DFT results

ordered Zr0.5Ti0.5C (space group #123), SL with (m, n) = (1, 1) by revPBE → density of states within about 0.4 eV of the Fermi energy 0.165 states/eV per atom
MgLi (space group #67), SL with (m, n) = (2, 2) by r2SCAN → density of states within about 0.4 eV of the Fermi energy 0.371 states/eV per atom
AlZr (space group #123) by LDA → density of states within about 0.4 eV of the Fermi energy 0.731 states/eV per atom
B2 RuTi (space group #221) by PBEsol → density of states within about 0.4 eV of the Fermi energy 0.285 states/eV per atom, shear modulus (VRH average) 114.8 GPa, Young's modulus (Voigt–Reuss–Hill average) 296.2 GPa, C11 445.7 GPa, C12 129.1 GPa, C44 92.45 GPa
hexagonal VB2 by revPBE → density of states within about 0.4 eV of the Fermi energy 0.389 states/eV per atom
CsCl-type RuSi by r2SCAN → density of states within about 0.4 eV of the Fermi energy 0.125 states/eV per atom, intraband plasma frequency ω_p (isotropic average) 5.704 eV, mean ρ_0 × λ over crystal directions 18.14 10⁻¹⁶ Ω m²
YLaS2 (space group #123) by PBEsol → density of states within about 0.4 eV of the Fermi energy 0.490 states/eV per atom, shear modulus (VRH average) 44.26 GPa, Young's modulus (Voigt–Reuss–Hill average) 115.0 GPa, Γ-point frequency of the computational cell's topmost phonon branch 305.1 cm-1, ΔH_mix relative to LaS (Fm-3m) and YS (Fm-3m) 47.39 meV per atom, polycrystalline Poisson's ratio ν (Hill average) 0.299
GaAlAu (space group #216), SL with (m, n) = (1, 1) by PBE → density of states within about 0.4 eV of the Fermi energy 0.279 states/eV per atom